Calculated properties

Formula & Space group & Functional & Remark & Top optical phonon [cm-1] \\
\hline
HgZn2Te3 & Imm2 & AM05 & without LO-TO splitting & 180 \\
tetragonal Ti4Cu3 & I4/mmm & MACE-MPA-0 (machine-learned potential) & without LO-TO splitting & 291 \\